| crystal | symmetry | system | theory | remark | result | lab value |
|---|---|---|---|---|---|---|
| TlBe31AsTe31 | No. 1 | - | r2SCAN | - | formation energy -0.43 eV/atom | - |
| Ba2HfTaO6 | No. 164 | neutral O vacancy (V_O) | r2SCAN | - | ΔM_tot per vacancy 0.00 μ_B | - |
| Cu16Zn8Ge7RuS32 | No. 81 | - | r2SCANh | - | magnetic moment per atom 0.00 μ_B/atom | - |
| TaNb2O6 | No. 136 | (001)-oriented surface | PBEsol | - | surface formation energy 1.26 J m⁻² | - |
| BaPtZn | No. 194 | - | r2SCAN | - | magnetic moment per atom 0.00 μ_B/atom | - |
| TlSmMo2O8 | No. 126 | - | r2SCAN | 4f moments left out | magnetic moment per atom 0.00 μ_B/atom | - |
| CsSc2Zr5N8 | No. 187 | - | r2SCAN+rVV10 | - | atomic volume 13.1 Å³ per atom | - |
| Cs4ZnTe5 | No. 15 | - | r2SCAN+rVV10 | - | formation energy -0.98 eV/atom | - |
| Se2S7 | No. 144 | - | HSE06 | - | computed smallest direct gap 2.90 eV | - |
| Ba2Sr2Ta3NbO14 | No. 8 | (011)-oriented surface | r2SCAN | - | surface formation energy 1.10 J m⁻² | - |
| CuAu-type InGaP2 | - | - | r2SCAN+rVV10 | - | bulk modulus K 79 GPa | - |
| TiTaWGa | No. 129 | - | r2SCAN | - | magnetic moment per atom 0.00 μ_B/atom | - |
| Na2CuSbSe4 | No. 82 | - | HSE06 | - | atomic volume 28.4 Å³ per atom | - |
| La2Zn3Cl12 | No. 15 | - | r2SCAN+rVV10 | - | computed smallest direct gap 4.21 eV | - |
| SnV9O25 | No. 2 | - | r2SCAN+U | - | computed electronic band gap 1.70 eV | - |
| PbSbTeSeI | No. 166 | - | r2SCAN+rVV10 | - | computed electronic band gap 0.60 eV | - |
| HgXe35 | No. 187 | (20-21)-oriented surface | r2SCAN+rVV10 | - | surface formation energy 0.07 J m⁻² | - |
| SrNiIrGaGe | P4/nmm | - | r2SCAN | - | formation energy -0.57 eV/atom | - |
| Mg12Cd5GaSe6S12 | No. 8 | - | HSEsol | - | magnetic moment per atom 0.00 μ_B/atom | - |
| HfF4 | R3m | (11-20) surface | r2SCAN+rVV10 | - | surface formation energy 0.56 J m⁻² | - |
| Y3Al | No. 221 | - | PBEsol | - | G 35 GPa; Young's modulus of elasticity 87 GPa | - |
| Sr3P2H4 | No. 166 | - | r2SCAN+rVV10 | - | formation energy -0.78 eV/atom | - |
| LiTiAs | P63/mmc | - | r2SCAN | - | formation energy -0.61 eV/atom | - |
| Co3Pt | No. 11 | - | r2SCAN | - | maximum local magnetic moment 2.02 μ_B; saturation magnetic polarisation Js 1.43 T; abs(P(EF)) 67 %; energy by which FM order is favored over the best competing order 32.8 meV per magnetic atom | Co3Pt (hexagonal, P63/mmc): saturation magnetisation = 1.382 T |
| Ra(NO3)2 | Pa-3 | - | r2SCAN+rVV10 | - | bulk modulus K 20 GPa | - |
| Cu3Be2Ga3Te8 | No. 81 | - | r2SCAN+rVV10 | - | magnetic moment per atom 0.00 μ_B/atom | - |
| Ac2CuO4 | P4/nmm | - | r2SCAN | - | formation energy -2.81 eV/atom | - |
| Cs4Li4Cu2Ga2Se5S3 | No. 5 | (100)-oriented surface | r2SCAN | - | surface formation energy 0.41 J m⁻² | - |
| Na5InTe3 | No. 62 | - | HSE06 | - | computed electronic band gap 2.27 eV | - |
| Li2TiN2 | No. 142 | - | r2SCAN | - | atomic volume 10.8 Å³ per atom | - |
| TiCoGe | No. 189 | (10-11)-oriented surface | r2SCAN | - | electron work function 3.87 eV | - |
| La2YMgSiN5 | No. 2 | - | r2SCAN+rVV10 | - | formation energy -1.53 eV/atom | - |